Within DFT-HSE06, Ge on Zr's site next to Si on Zr's site in monoclinic ZrO2 (P21/c) (charge -1, spin 1/2, about C1 symmetry, nucleus: O with 1 Ge at 1.82 Å and 2 Zr at 2.11 to 2.18 Å, 1.82 Å from the atom with the most spin) (remark: this charge is never the stable one) is found to have a p-projected spin magnetization within the atom's PAW sphere of 0.050 electrons.
The (Si$_{B}$ + H$_{i}$) complex in hexagonal BN (at the measured lattice, charge +1, spin 1/2, about Cs symmetry, nucleus: N with 3 B at 1.45 to 1.46 Å, 2.84 Å from the atom with the most spin) was studied in DFT-HSE06 (remark: this charge is never the stable one), where its p-projected spin magnetization within the atom's PAW sphere equals 0.062 electrons.
Within DFT-HSE06, the (La$_{Hf}$ + N$_{O}$) complex in monoclinic HfO$_{2}$ (P2$_{1}$/c, No. 14) (charge -1, spin 1/2, on the O site with 4 Hf at a mean 2.20 Å, about C1 symmetry, nucleus: O with 3 Hf at 2.05 to 2.15 Å, 2.79 Å from the atom with the most spin) (remark: this charge is never the stable one) is found to have a p-projected spin magnetization within the atom's PAW sphere of 0.027 electrons.
The (Ca$_{Al}$ + Mg$_{Al}$) complex in wurtzite AlN (P6$_{3}$mc, No. 186) (charge +1, spin 3/2, about Cs symmetry, nucleus: N with 3 Al at 1.90 to 1.95 Å and 1 Ca at 2.23 Å, 3.76 Å from the atom with the most spin, mean of 2 alike) was studied in DFT-HSE06 (remark: a state with opposed spins is lower; the ground state is unsure), where its p-projected spin magnetization within the atom's PAW sphere equals 0.490 electrons.
Within DFT-HSE06, Ca$_{Al}$ in alpha-Al$_{2}$O$_{3}$ (R$\bar{3}$c, No. 167) (charge 0, spin 1/2, about C1 symmetry, nucleus: O with 4 Al at 1.84 to 1.98 Å, 4.92 Å from the atom with the most spin) is found to have a p-projected spin magnetization within the atom's PAW sphere of 0.018 electrons.
Cr$_{Ti}$ in anatase TiO$_{2}$ (charge +2, spin 1, about Cs symmetry, nucleus: O with 1 Cr at 1.78 Å and 2 Ti at 2.02 Å, 1.78 Å from the atom with the most spin) was studied in DFT-HSE06 (remark: a lower, rearranged state exists; the ground state is unsure), where its p-projected spin magnetization within the atom's PAW sphere equals -0.035 electrons.
Within DFT-HSE06, Mo$_{Ge}$ in tetragonal GeO$_{2}$ (charge 0, spin 1, about D2h symmetry, nucleus: O with 3 Ge at 1.87 to 1.92 Å, 3.46 Å from the atom with the most spin, mean of 4 alike) is found to have a p-projected spin magnetization within the atom's PAW sphere of 0.003 electrons.
The (Ge$_{Ga}$ + F$_{i}$) complex in hexagonal GaN (charge +1, spin 1/2, about C1 symmetry, nucleus: N with 4 Ga at 1.94 to 1.97 Å, 2.74 Å from the atom with the most spin) was studied in DFT-HSE06 (remark: this charge is never the stable one), where its p-projected spin magnetization within the atom's PAW sphere equals 0.055 electrons.
Hf on Ga's site next to a vacancy of Ga in β-Ga2O3 (C2/m) (charge 0, spin 1, on the Ga site with 4 O at a mean 1.84 Å and the Ga site with 4 O at a mean 1.84 Å, about C2h symmetry, nucleus: O with 2 Ga at 1.98 to 1.99 Å, with the most spin, mean of 2 alike) was studied in DFT-HSE06, where its p-projected spin magnetization within the atom's PAW sphere equals 0.736 electrons.
Within DFT-HSE06, Hf on Si's site next to N on O's site in alpha-quartz SiO2 (P3221) (charge +1, spin 1, about C1 symmetry, nucleus: O with 2 Si at 1.60 to 1.62 Å, 2.62 Å from the atom with the most spin) is found to have a p-projected spin magnetization within the atom's PAW sphere of 0.027 electrons.
The (Ge$_{Y}$ + H$_{i}$) complex in cubic Y$_{2}$O$_{3}$ (charge +1, spin 1/2, on the Y site with 6 O at a mean 2.28 Å, about C1 symmetry, nucleus: O with 3 Y at 2.23 to 2.25 Å, 2.59 Å from the atom with the most spin) was studied in DFT-HSE06 (remark: this charge is never the stable one), where its p-projected spin magnetization within the atom's PAW sphere equals 0.062 electrons.
V$_{O}$ in zircon (ZrSiO$_{4}$) (charge +1, spin 1/2, about Cs symmetry, nucleus: O with 1 Si at 1.61 Å and 2 Zr at 2.23 to 2.24 Å, 1.61 Å from the atom with the most spin) was studied in DFT-HSE06 (remark: this charge is never the stable one), where its p-projected spin magnetization within the atom's PAW sphere equals 0.060 electrons.
Te on O's site in bixbyite In2O3 (Ia-3) (charge +1, spin 1/2, about C1 symmetry, nucleus: O with 4 In at 2.17 to 2.26 Å, 3.51 Å from the atom with the most spin) was studied in DFT-HSE06 (remark: this charge is never the stable one), where its p-projected spin magnetization within the atom's PAW sphere equals 0.027 electrons.
Within DFT-HSE06, the (Hf$_{La}$ + V$_{O}$) complex in hexagonal La$_{2}$O$_{3}$ (charge -3, spin 1, on the O site with 4 La at a mean 2.39 Å, about Cs symmetry, nucleus: O with 4 La at 2.35 to 2.48 Å, 5.91 Å from the atom with the most spin) (remark: the ground state is unsure) is found to have a p-projected spin magnetization within the atom's PAW sphere of 0.002 electrons.